{"formula": "BeCsSbSe3", "sg": "Cmc2_1", "xc": "r2SCAN+rVV10", "formation energy [eV/atom]": -0.82}
{"formula": "tetradymite (Bi2Te2S)", "sg": "R-3m", "xc": "r2SCAN+D4", "formation energy [eV/atom]": -0.34}
{"formula": "Al3Ir4Ta", "sg": "P4/mmm", "xc": "DFT-r2SCAN", "formation energy [eV/atom]": -0.84}
{"formula": "trisodium antimonate", "sg": "P2/c", "xc": "DFT-r2SCAN", "formation energy [eV/atom]": -1.83, "experimental value": "Na3SbO4 (phase not stated): formation enthalpy -352 kcal/mol (298 K)"}
{"formula": "TcSc5", "sg": "C2/m", "xc": "DFT-r2SCAN", "formation energy [eV/atom]": -0.09}
{"formula": "Cd5OS4", "sg": "I-4", "xc": "DFT-r2SCAN", "formation energy [eV/atom]": -0.86}
{"formula": "VTi2ZnN2", "sg": "P6_3/mmc", "xc": "DFT-r2SCAN", "formation energy [eV/atom]": -1.17}
{"formula": "LiTlC4N4", "sg": "P-43m", "xc": "DFT-HSE06", "formation energy [eV/atom]": 0.57}
{"formula": "BiAg3Te4", "sg": "C2/m", "xc": "r2SCAN+rVV10", "formation energy [eV/atom]": -0.09}
{"formula": "Y2NiZn", "sg": "P21/m", "xc": "r2SCAN+rVV10", "formation energy [eV/atom]": -0.34}
{"formula": "Ni2LaP2", "sg": "P4/nmm", "xc": "DFT-r2SCAN", "formation energy [eV/atom]": -1.06}
{"formula": "thallium tetrafluoroaluminate", "sg": "C2/c", "xc": "PBE0", "formation energy [eV/atom]": -3.14}
{"formula": "HgZn3S4", "sg": "Pmn21", "xc": "DFT-HSE06", "formation energy [eV/atom]": -0.78}
{"formula": "W5Ge3", "sg": "I4/mcm", "xc": "DFT-r2SCAN", "formation energy [eV/atom]": 0.23}
{"formula": "Pd3P", "sg": "I-4", "xc": "DFT-r2SCAN", "formation energy [eV/atom]": -0.46}
{"formula": "Cr11Mo5", "sg": "Pm", "case": "non-spin-polarized", "xc": "r2SCAN+rVV10", "formation energy [eV/atom]": 0.27}
{"formula": "Sr2FeN2", "sg": "P-1", "xc": "DFT-r2SCAN", "formation energy [eV/atom]": -0.74}
{"formula": "La2NiSb", "sg": "Pnma", "xc": "DFT-r2SCAN", "formation energy [eV/atom]": -0.92}
{"formula": "lanthanum copper oxytelluride", "sg": "P4/nmm", "xc": "r2SCAN+rVV10", "formation energy [eV/atom]": -2.11}
{"formula": "Ti2GeN", "sg": "P6_3/mmc", "xc": "DFT-PBEsol", "formation energy [eV/atom]": -1.35}
{"formula": "LaCF", "sg": "C2/m", "xc": "DFT-r2SCAN", "formation energy [eV/atom]": -2.22}
{"formula": "La3RhSe2", "sg": "C2/m", "xc": "DFT-r2SCAN", "formation energy [eV/atom]": -1.74}
{"formula": "TlAs", "sg": "C2/m", "xc": "DFT-r2SCAN", "formation energy [eV/atom]": -0.01}
{"formula": "ThY3As4", "sg": "Cmmm", "xc": "DFT-r2SCAN", "formation energy [eV/atom]": -1.78}
{"formula": "Bi2SnPd6", "sg": "Pnma", "xc": "r2SCAN+rVV10", "formation energy [eV/atom]": -0.33}
{"formula": "AlY5", "sg": "C2/m", "xc": "r2SCAN+rVV10", "formation energy [eV/atom]": -0.12}
{"formula": "thulium orthoferrite", "sg": "Pnma", "xc": "DFT-r2SCAN", "formation energy [eV/atom]": -2.87}
{"formula": "SnY4Te3", "sg": "Cmmm", "xc": "r2SCAN+rVV10", "formation energy [eV/atom]": -1.45}
{"formula": "Na4TeO5", "sg": "P-1", "xc": "DFT-r2SCAN", "formation energy [eV/atom]": -1.70}
{"formula": "AgNa3", "sg": "Pmmn", "xc": "DFT-r2SCAN", "formation energy [eV/atom]": 0.04}
{"formula": "yttrium nickel borocarbide", "sg": "I4/mmm", "xc": "DFT-PBEsol", "formation energy [eV/atom]": -0.56}
{"formula": "ScGaO3", "sg": "Pna21", "xc": "r2SCAN+rVV10", "formation energy [eV/atom]": -3.01}